Computed values

According to rev-vdW-DF2, a parallel bilayer of Bi2SeTe2 midway between AbCaB CaBcA and AbCaB AbCaB stacking (stacking notation starts at the bottom, capitals mark anions) (remark: not checked against measurements; sensitive to the choice of valence shells) has an energy relative to AbCaB CaBcA stacking of 47.07 meV per unit cell and an interlayer separation measured between the facing planes of atoms of 3.179 angstrom.